Relaxed structures from a DFT study of the gas-phase protolysis RuOF3I + HI → RuOF2I2 + HF

They can include metastable forms and fragments. Learned potentials proposed many of the starting structures.

A free molecule (3 F, 1 I, 1 O and 1 Ru atoms, singlet), relaxed in ωB97X-D3(BJ):
6
pbc="F F F"
Ru -0.052 0.012 -0.233
F 1.455 -0.885 -0.762
F 1.175 1.385 -0.005
F -0.583 -1.705 0.23
I -0.88 0.657 2.062
O -1.114 0.536 -1.291

A free molecule (2 F, 2 I, 1 O and 1 Ru atoms, singlet), relaxed in ωB97X-D3(BJ):
6
pbc="F F F"
Ru 0.193 -0.229 -0.049
F 1.607 0.911 -0.455
F 0.984 -0.064 1.627
I -1.964 -0.177 1.301
I -1.06 1.235 -1.712
O 0.239 -1.676 -0.712
